Calculated properties

* cubic Co21Ga2B6 [#225]: PBE a 10.45 Å
* In2Ga2AsBi3 [Imm2], at 0.5 GPa: r²SCAN a 5.607 Å, b-axis lattice constant 5.638 Å, unit-cell edge length c 14.31 Å, crystal density 7.862 g cm⁻³, mean nearest-neighbor separation 2.776 Å, average distance from the Bi site to its 5 nearest neighbors 2.940 Å